* hydroxylated m-ZrO2(-111) at a bridging OH coverage of 4.5 nm⁻², O atom (bonded to C; one of 5 alike) of intact adsorbed Mo(CO)6, adsorbed at a surface density of 0.75 × 10¹⁴ per cm²: r2SCAN ΔSCF on r2SCAN+rVV10 geometries (remark: its lab check passed, but had no case like this) core-level O 1s binding energy (from the vacuum level of the adsorbate-free surface, calibrated to one measured line) 539.22 eV, core-level O 1s binding-energy shift (relative to the substrate's own line) 4.56 eV, initial-state part of the O 1s shift (relative to the substrate's own line) 3.60 eV, final-state (screening) part of the O 1s shift (relative to the substrate's own line) 0.96 eV
* α-cristobalite SiO2(101) surface with 4.9 single silanol groups per nm², O atom (in Cl2MoO; bonded to Mo) of the adsorbed product of the step O-MoOCl3* + H → O-MoOCl2* + HCl (earlier: MoOCl4 binds at O-H and loses Cl as HCl), adsorbed at a surface density of 0.61 × 10¹⁴ per cm²: PBEsol ΔSCF on r2SCAN+rVV10 geometries (remark: its lab check passed, but had no case like this; the product may have lower forms) core-level O 1s binding energy (from the vacuum level of the adsorbate-free surface, calibrated to one measured line) 537.40 eV, core-level O 1s binding-energy shift (relative to the substrate's own line) -0.54 eV
* amorphous HfO2 capacitor with Ti3AlC(001) electrodes, O atom (bonded to 2 Hf at 2.00 to 2.05 Å and 1 Ti at 2.02 Å; 2.0 Å into the amorphous HfO2 from the electrode's outer plane) in a stack: r2SCAN ΔSCF (remark: atoms' shifts narrowly missed their lab check; one small model of the interface; the stack's own moments are left out; the oxide's binding energies are probably too high) core-level O 1s binding energy (from the Fermi level, calibrated to one measured line) 530.87 eV
* Mo(110), with half a layer of O in threefold hollows (2×1), surface O atom (bonded to 3 Mo, and to Si of the adsorbate; 0.3 Å above the adsorbate-free surface's top heavy atom) beside reacted SiH3(NiPr2) (split into C6H16NSi (on O) and H (on Mo)), coverage 0.89 per nm²: r2SCAN ΔSCF on r2SCAN+rVV10 geometries (remark: its lab check passed, but had no case like this; other products may be lower) core-level O 1s binding energy (from the Fermi level, calibrated to one measured line) 531.43 eV
* amorphous HfO2 and amorphous SiO2 between TiN(001) electrodes with 1.7 more O per nm², added O atom (bonded to 6 Ti at 2.14 to 2.23 Å; 4.2 Å into the electrode from the electrode's outer plane against the amorphous HfO2) at O on N's site (4.2 Å into the electrode from the electrode's outer plane against the amorphous HfO2) in a stack: r2SCAN ΔSCF (remark: atoms' shifts narrowly missed their lab check; one small model of the interface) core-level O 1s binding energy (from the Fermi level, calibrated to one measured line) 531.53 eV
* TiN(111) with a mixed O/OH termination (O:OH = 2:1) filling all sites of the next N layer, O atom (bonded to H, and to Ti of the surface) of intact adsorbed OH, adsorbed at a surface density of 1.08 × 10¹⁴ per cm²: PBEsol ΔSCF on r2SCAN+rVV10 geometries (remark: its lab check passed, but had no case like this; an idealized termination; at best metastable, as a reacted form is lower; a bond of the surface opens) core-level O 1s binding energy (from the Fermi level, calibrated to one measured line) 532.33 eV
* hydroxylated wurtzite ZnO(0001) with a bridging OH density of 5.6 × 10¹⁴ cm⁻², surface O atom (bonded to H and Zn, and to Zn of the adsorbate; donating an H bond to O; 0.5 Å above the adsorbate-free surface's top heavy atom) beside the adsorbed product of the step O-ZnEt* + H2O → O-Zn(OH)* + C2H6 (earlier: ZnEt2 binds at O-H and loses Et as C2H6), adsorbed at a surface density of 0.92 × 10¹⁴ per cm²: HSE06 ΔSCF on r2SCAN+rVV10 geometries (remark: its lab check passed, but had no case like this; the slab has an unscreened polarization field; the slab's own field lowers the top's lines by roughly 0.2 eV against the substrate's; the product may have lower forms) core-level O 1s binding energy (from the vacuum level of the adsorbate-free surface, calibrated to one measured line) 534.10 eV, core-level O 1s binding-energy shift (relative to the substrate's own line) 0.98 eV
* surface-hydroxylated m-HfO2(-111) (2.3 OH_t and 2.3 OH_br per nm²), surface O atom (bonded to Hf, and to Hf of the adsorbate; accepting an H bond from O; 0.1 Å above the adsorbate-free surface's top heavy atom) beside the adsorbed product of the step O-H* + Hf(MeCp)2Me(OMe) → O-Hf(MeCp)2(OMe)* + CH4, adsorbed at a surface density of 0.76 × 10¹⁴ per cm²: PBEsol ΔSCF on r2SCAN+rVV10 geometries (remark: its lab check passed, but had no case like this; the product may have lower forms) core-level O 1s binding energy (from the vacuum level of the adsorbate-free surface, calibrated to one measured line) 534.93 eV, core-level O 1s binding-energy shift (relative to the substrate's own line) -0.42 eV
* (0001) face of ruthenium with 25% of its hcp hollows filled by oxygen in a 2×2 superstructure, surface O atom (bonded to 3 Ru, and to Hf of the adsorbate; 0.2 Å above the adsorbate-free surface's top heavy atom) beside the adsorbed product of the step Hf(NMe2)4 → Hf(NMe2)3* + NMe2*, adsorbed at a surface density of 0.99 × 10¹⁴ per cm²: r2SCAN ΔSCF on r2SCAN+rVV10 geometries (remark: its lab check passed, but had no case like this; the product may have lower forms) core-level O 1s binding energy (from the Fermi level, calibrated to one measured line) 530.69 eV
* pristine MgO(100), surface O atom (bonded to 4 Mg, and to C of the adsorbate; 0.3 Å above the adsorbate-free surface's top heavy atom) beside intact adsorbed W(CO)6, adsorbed at a surface density of 0.71 × 10¹⁴ per cm²: r2SCAN ΔSCF on r2SCAN+rVV10 geometries (remark: its lab check passed, but had no case like this) core-level O 1s binding energy (from the vacuum level of the adsorbate-free surface, calibrated to one measured line) 536.09 eV, core-level O 1s binding-energy shift (relative to the substrate's own line) 2.22 eV, initial-state part of the O 1s shift (relative to the substrate's own line) 2.49 eV, final-state (screening) part of the O 1s shift (relative to the substrate's own line) -0.27 eV
* bare Cu(111), O atom (bonded to H and C) of intact adsorbed acetic acid, coverage 1.14 per nm²: PBEsol ΔSCF on r2SCAN+rVV10 geometries core-level O 1s binding energy (from the Fermi level, calibrated to one measured line) 533.43 eV
* a-InGaZnO4 with OH coverage of 6.9 nm⁻², surface O atom (bonded to H and Ga, and to Zn of the adsorbate; donating an H bond to O; 0.2 Å above the adsorbate-free surface's top heavy atom) beside intact adsorbed ZnMe2, adsorbed at a surface density of 0.86 × 10¹⁴ per cm²: PBEsol ΔSCF on r2SCAN+rVV10 geometries (remark: its lab check passed, but had no case like this; one small patch, and a learned potential made the glass; the surface is metastable, as it has a lower form) core-level O 1s binding energy (from the vacuum level of the adsorbate-free surface, calibrated to one measured line) 536.54 eV, core-level O 1s binding-energy shift (relative to the substrate's own line) 1.90 eV
* pristine (0001) facet of α-phase Al2O3, surface O atom (bonded to 3 Al, and to Cl of the adsorbate; 0.1 Å below the adsorbate-free surface's top heavy atom) beside reacted Cl2 (split into Cl (on O) and Cl (on Al)), adsorbed at a surface density of 0.73 × 10¹⁴ per cm²: HSE06 ΔSCF on r2SCAN+rVV10 geometries (remark: its lab check passed, but had no case like this; other products may be lower; less sure, as electrons probably drifted into a level that the hole pulls down) core-level O 1s binding energy (from the vacuum level of the adsorbate-free surface, calibrated to one measured line) 538.30 eV, core-level O 1s binding-energy shift (relative to the substrate's own line) 3.06 eV
* amorphous HfO2 capacitor with TiN(001) electrodes, O atom (bonded to 3 Hf at 2.12 to 2.42 Å and 1 Ti at 2.14 Å; 2.5 Å from the defect's centre; 2.2 Å into the amorphous HfO2 from the electrode's outer plane) at an O vacancy (4.3 Å into the amorphous HfO2 from the electrode's outer plane) in a stack: r2SCAN ΔSCF (remark: atoms' shifts narrowly missed their lab check; one small model of the interface; the stack has a lower, rebuilt form; the oxide's binding energies are probably too high) core-level O 1s binding energy (from the Fermi level, calibrated to one measured line) 530.98 eV
* amorphous Al2O3 between TiN(001) electrodes with 5.2 more O per nm², O atom (bonded to 1 Ti at 1.79 Å and 2 Al at 1.93 to 1.97 Å; 3.0 Å from the defect's centre; 1.9 Å into the amorphous Al2O3 from the electrode's outer plane) at O on N's site (in the electrode's outer plane) in a stack: LAK ΔSCF on r2SCAN geometries (remark: atoms' shifts narrowly missed their lab check; one small model of the interface; the stack has a lower, rebuilt form; the oxide's binding energies are probably too high) core-level O 1s binding energy (from the Fermi level, calibrated to one measured line) 530.07 eV
* clean anatase-TiO2(101) slab: PBEsol ΔSCF on r2SCAN+rVV10 geometries core-level O 1s binding energy (interior line, about 6 Å deep, from the vacuum level, calibrated to one measured line) 535.67 eV
* a-Al2O3 with Ru(0001) top and bottom electrodes, O atom (bonded to 1 Al at 1.72 Å and 1 Ru at 1.95 Å with an angle of 116°; 1.9 Å into the amorphous Al2O3 from the electrode's outer plane) in a stack: LAK ΔSCF on r2SCAN geometries (remark: atoms' shifts narrowly missed their lab check; one small model of the interface; the stack has a lower, rebuilt form; the oxide's binding energies are probably too high) core-level O 1s binding energy (from the Fermi level, calibrated to one measured line) 529.12 eV
* Ir(111) slab with a p(2×2) array of O adatoms in threefold fcc positions (¼ monolayer), surface O atom (bonded to 2 Si of the adsorbate; 1.8 Å above the adsorbate-free surface's top heavy atom) beside reacted Si2Cl6 (split into Cl2Si (on Ir and O), Cl3OSi (with O from the slab, on Ir) and Cl (on Ir)), adsorbed at a surface density of 0.98 × 10¹⁴ per cm²: r2SCAN ΔSCF on r2SCAN+rVV10 geometries (remark: its lab check passed, but had no case like this; other products may be lower) core-level O 1s binding energy (from the Fermi level, calibrated to one measured line) 531.83 eV
* pristine rutile GeO2(110), surface O atom (bonded to 3 Ge; 1.2 Å below the surface's top heavy atom; one of 12 alike): r2SCAN ΔSCF on r2SCAN+rVV10 geometries (remark: its lab check passed, but had no case like this) core-level O 1s binding energy (from the vacuum level, calibrated to one measured line) 538.49 eV, core-level O 1s binding-energy shift (relative to the substrate's own line) 0.49 eV, initial-state part of the O 1s shift (relative to the substrate's own line) 0.44 eV, final-state (screening) part of the O 1s shift (relative to the substrate's own line) 0.05 eV
* gaseous pentacarbonyliron (Fe(CO)5), O atom (bonded to C; the lower in binding energy of 2 such; one of 3 alike), isolated molecule: PBEsol ΔSCF on r2SCAN+rVV10 geometries core-level O 1s binding energy (from the vacuum level, calibrated to one measured line) 539.93 eV, core-level O 1s binding-energy shift (relative to O bonded to 2 H in gaseous H2O) 0.03 eV
* dimerized (100) face of Si0.5Ge0.5, each dimer carrying OH on its silicon atom and H on its germanium atom, with the OH groups zigzagging from side to side along the row, O atom (in O2; bonded to O, and to Si of the surface; one of 2 alike) of reacted O2 (inserted into a surface Si-Si bond), adsorbed at a surface density of 0.82 × 10¹⁴ per cm²: PBEsol ΔSCF on r2SCAN+rVV10 geometries (remark: one random arrangement of the alloy; other products may be lower; less sure, as electrons probably drifted into a level that the hole pulls down) core-level O 1s binding energy (from the vacuum level of the adsorbate-free surface, calibrated to one measured line) 536.04 eV
* TiN(001)/m-ZrO2(010)/TiN(001) (+5.5 O/nm²), O atom (bonded to 1 H at 0.97 Å, 1 Ti at 2.06 Å and 1 Zr at 2.12 Å; bonded to the added H; 1.9 Å into the monoclinic ZrO2(010) from the electrode's outer plane) at interstitial H (2.0 Å into the monoclinic ZrO2(010) from the electrode's outer plane) in a stack: PBEsol ΔSCF on r2SCAN geometries (remark: atoms' shifts narrowly missed their lab check; one small model of the interface; the oxide's binding energies are probably too high) core-level O 1s binding energy (from the Fermi level, calibrated to one measured line) 531.61 eV
* clean Si(100)-p(2×2) surface with asymmetric dimers, O atom (bonded to C and Si, and to Si of the surface) of intact adsorbed Si(OEt)4, adsorbed at a surface density of 0.85 × 10¹⁴ per cm²: r2SCAN ΔSCF on r2SCAN+rVV10 geometries (remark: its lab check passed, but had no case like this; at best metastable, as a reacted form is lower) core-level O 1s binding energy (from the vacuum level of the adsorbate-free surface, calibrated to one measured line) 538.93 eV
* W(001)/orthorhombic Hf0.5Zr0.5O2/W(001) stack with 6.0 extra O atoms per nm², O atom (bonded to 1 Al at 1.82 Å, 1 W at 2.13 Å and 1 Zr at 2.18 Å; bonded to the added Al; 2.0 Å into the orthorhombic Hf0.5Zr0.5O2 from the electrode's outer plane that the polarization points towards) at Al on Zr's site (3.1 Å into the orthorhombic Hf0.5Zr0.5O2 from the electrode's outer plane that the polarization points towards) in a stack: r2SCAN ΔSCF (remark: atoms' shifts narrowly missed their lab check; one small model of the interface; the stack has a lower, rebuilt form; the oxide's binding energies are probably too high) core-level O 1s binding energy (from the Fermi level, calibrated to one measured line) 530.06 eV
* bare Co(0001) surface, O atom (in ClMoO2; bonded to Mo, and to 3 Co of the surface) of reacted MoO2Cl2 (split into ClMoO2 (on Co) and Cl (on Co)), adsorbed at a surface density of 1.19 × 10¹⁴ per cm²: RPBE ΔSCF on r2SCAN+rVV10 geometries (remark: its lab check passed, but had no case like this; other products may be lower) core-level O 1s binding energy (from the Fermi level, calibrated to one measured line) 530.55 eV